1. orthorhombic RuInSn2 (Cmcm, #63): DFT (r2SCAN) Ru 4d orbital occupancy per atom 7.6, EF-referenced center of mass of the occupied Ru 4d partial DOS -2.20 eV, In 5s orbital occupancy per atom 1.3, EF-referenced center of mass of the occupied In 5s partial DOS -5.17 eV, In 5p orbital occupancy per atom 1.7, EF-referenced center of mass of the occupied In 5p partial DOS -4.10 eV
2. LaCuP (P-6m2): DFT (r2SCAN) P 3p orbital occupancy per atom 3.9, EF-referenced center of mass of the occupied P 3p partial DOS -3.67 eV